{"compound": "PbHfSi2CGe3", "space_group": "Cm, monoclinic", "method": "BEEF-vdW", "formation energy [eV/atom]": 0.33}
{"compound": "Ru3AlTa", "space_group": "Cmcm, orthorhombic", "method": "r2SCAN+SOC", "formation energy [eV/atom]": -0.47}
{"compound": "Zn2K3RbSe4", "space_group": "Cm, monoclinic", "method": "DFT-PBEsol", "formation energy [eV/atom]": -1.02}
{"compound": "ZnMg4O5", "space_group": "I4/m, tetragonal", "method": "DFT-PBEsol", "formation energy [eV/atom]": -2.54}
{"compound": "AlRu", "space_group": "P4/mmm, tetragonal", "method": "RPA@r2SCAN", "formation energy [eV/atom]": -0.63, "lab value": "AlRu (Pm-3m): formation enthalpy -120 kJ/mol"}
{"compound": "LiBSiS4", "space_group": "I-4, tetragonal", "method": "DFT-PBEsol", "formation energy [eV/atom]": -0.78}
{"compound": "BaHfP2", "space_group": "R-3m", "method": "SCAN", "remark": "doubtful: it includes the strain energy of another functional's geometry", "formation energy [eV/atom]": -1.27}
{"compound": "Zn2BeCdS4", "space_group": "R3m, rhombohedral", "method": "r2SCAN+SOC", "remark": "doubtful: it includes the strain energy of another functional's geometry", "formation energy [eV/atom]": -0.94}
{"compound": "calcite CaCO3", "space_group": "R-3c, rhombohedral", "method": "DFT-PBEsol", "formation energy [eV/atom]": -2.36, "lab value": "formation enthalpy -1206.9 kJ/mol, or -2.5017 eV/atom (298 K)"}
{"compound": "Ba2CsF5", "space_group": "I4/mmm, tetragonal", "method": "r2SCAN+rVV10+SOC", "formation energy [eV/atom]": -3.74}
{"compound": "ZnNaLiS2", "space_group": "C2/c, monoclinic", "method": "optPBE-vdW", "formation energy [eV/atom]": -1.13}
{"compound": "ZrHf2SSe5", "space_group": "Cm, monoclinic", "method": "LAK", "remark": "doubtful: it includes the strain energy of another functional's geometry", "formation energy [eV/atom]": -1.53}
{"compound": "AlInSc2N4", "space_group": "Cmmm, orthorhombic", "method": "PET-OMAD-S (machine-learned potential)", "formation energy [eV/atom]": -1.24}
{"compound": "AuMg3Ca2", "space_group": "R-3m, rhombohedral", "method": "optPBE-vdW", "formation energy [eV/atom]": -0.36}
{"compound": "Sr2Ba2P2O", "space_group": "I4/mmm, tetragonal", "method": "DFT-r2SCAN", "formation energy [eV/atom]": -1.80}
{"compound": "ZnV5", "space_group": "Cmmm, orthorhombic", "method": "PET-MAD-S 1.6 (machine-learned potential)", "formation energy [eV/atom]": 0.00}
{"compound": "Ir2AgZn3", "space_group": "Cmmm", "method": "SOGGA", "formation energy [eV/atom]": -0.14}
{"compound": "NiYLiSi", "space_group": "F-43m, cubic", "method": "RPA@r2SCAN", "formation energy [eV/atom]": -0.50}
{"compound": "Fr3TeSe", "space_group": "P-6", "method": "r2SCAN+rVV10", "formation energy [eV/atom]": -1.16}
{"compound": "WNbGe2Si2", "space_group": "P4mm, tetragonal", "method": "rev-vdW-DF2", "remark": "doubtful: it includes the strain energy of another functional's geometry", "formation energy [eV/atom]": -0.15}
{"compound": "CdTi4C2P", "space_group": "P-6m2, hexagonal", "method": "BLYP", "formation energy [eV/atom]": -0.80}
{"compound": "Rh3Pt", "space_group": "Pmm2, orthorhombic", "method": "DFT-r2SCAN", "formation energy [eV/atom]": 0.06}
{"compound": "MgNi", "space_group": "P4/mmm", "method": "DFT-PBEsol", "formation energy [eV/atom]": -0.11}
{"compound": "CuCeOS", "space_group": "P4/nmm, tetragonal", "method": "MACE-MPA-0 (machine-learned potential)", "formation energy [eV/atom]": -2.03}
{"compound": "MgZrGa2", "space_group": "P4/mmm", "method": "LAK", "formation energy [eV/atom]": -0.47}
{"compound": "TiAs2O6F2", "space_group": "P-3m1, trigonal", "method": "SevenNet-l3i5+D3(BJ) (machine-learned potential)", "formation energy [eV/atom]": -1.85}
{"compound": "In2V6N", "space_group": "Fm-3m, cubic", "method": "WC", "formation energy [eV/atom]": -0.26}
{"compound": "InCoTi2", "space_group": "F-43m, cubic", "method": "SevenNet-l3i5 (machine-learned potential)", "formation energy [eV/atom]": -0.11}
{"compound": "SiGe5P6", "space_group": "Cm, monoclinic", "method": "DFT-r2SCAN", "remark": "doubtful: it includes the strain energy of another functional's geometry", "formation energy [eV/atom]": -0.03}
{"compound": "Hg2Cs2Br2ICl3", "space_group": "Pm, monoclinic", "method": "DFT-PBEsol", "formation energy [eV/atom]": -1.18}
{"compound": "ZrCu2SeS2", "space_group": "Cm, monoclinic", "method": "SG4", "formation energy [eV/atom]": -0.83}
{"compound": "WPd2In", "space_group": "P4/mmm", "method": "DFT-PBEsol", "formation energy [eV/atom]": -0.14}